Computed values

crystal; space group; case; theory; result
PbSb2Te4; -; two-dimensional structure; PBEsol; hole mass (harmonic mean over directions) 0.247 m_e
Cs4CaCo3F12; P1; -; r2SCAN; net moment 0.15 μB per atom
As2PbSn; R3m; P = 1 GPa; PBE+D3(BJ); volume 32.5 Å³ per atom
ordered Hf0.5Zr0.5O2; P21; (100)-plane biaxial strain: +1.6%; PBE; "lattice constant a 5.105 Å; lattice constant b 5.301 Å; lattice constant c 5.437 Å; density 7.639 g/cm³; mean distance to the nearest neighbour 2.094 Å; shortest distance from Hf to its first shell of neighbours 2.051 Å"
Cu2O2Sr; I41/amd; (110)-plane biaxial strain: -1%; PET-OMat-S (machine-learned potential); "energy relative to the unstrained cell 1.273 meV/atom; mean in-plane stress, positive in tension -1.395 GPa"
CSi3; P3m1; (0001)-plane biaxial strain: +2.4%; MACE-MPA-0 (machine-learned potential); "energy relative to the unstrained cell 3.965 meV/atom; mean in-plane stress, positive in tension 1.891 GPa"
filled skutterudite LaP12Ru4; -; (001)-plane biaxial strain: -1%; PBEsol; "density of states within about 0.4 eV of the Fermi level 0.168 states/eV per atom; energy relative to the unstrained cell 3.514 meV/atom; mean in-plane stress, positive in tension -3.615 GPa"
Al2C4Nb3Ti3; P-3m1; (0001)-plane biaxial strain: +1%; PBEsol; volume 13.0 Å³ per atom